[vdW-DF-C09] Ge2V2Te5 (space group P-3m1), P-3m1 order with 43% unlike pairs (remark: doubtful: it includes the strain energy of another functional's geometry): energy relative to the P-3m1 ordering with 29% unlike pairs = -13.23 meV per atom